Calculated properties

According to ωB97X-D3(BJ), the reactant complex (RC) for the ligand-exchange reaction HfH3(CH3O) + BH3 → HfH4 + BH2OCH3 in the gas phase (singlet) has a H-B Mayer bond order (extra bond between the reactants) of 0.70 and a Hirshfeld partial charge summed over the first reactant's atoms of 0.17 e.